{"compound": "NaSrHgBi", "space_group": "F-43m", "method": "DFT (r2SCAN)", "directionally averaged hole effective mass (harmonic mean) [m₀]": 0.272}
{"compound": "Hf8VMo", "space_group": "P2/m", "system": "m/n superlattice, m = 1, n = 1", "method": "DFT (r2SCAN)", "ρ_calc [g/cc]": 12.54, "nearest-neighbor distance averaged over all atoms [Å]": 2.783, "lattice parameter a [Å]": 3.130, "b [Å]": 4.841, "lattice constant c [Å]": 13.76, "angle β between the conventional lattice vectors a and c [degrees]": 90.02}
{"compound": "Zn2Cd2SSeTe2", "space_group": "P-4", "system": "m/n superlattice, m = 2, n = 2", "method": "DFT (r2SCAN)", "remark": "doubtful", "directionally averaged hole effective mass (harmonic mean) [m₀]": 0.276}
{"compound": "In4SeS", "space_group": "R3m", "system": "m/n superlattice, m = 1, n = 1", "method": "DFT-PBEsol", "formation enthalpy [eV per atom]": -0.29}